DFT results

* SiMeCl3 adsorbed on Ir(111), with a quarter layer of O in fcc hollows (2×2), adsorbed without dissociation, 0.98/nm²: r2SCAN+rVV10 (remark: at best metastable, as a reacted form is lower in r2SCAN+rVV10) shortest bond from adsorbate Cl to surface Ir 2.62 Å, largest change in Si-Cl bond length on adsorption 0.060 Å, largest change in Si-C bond length on adsorption -0.006 Å, largest change in C-H bond length on adsorption 0.001 Å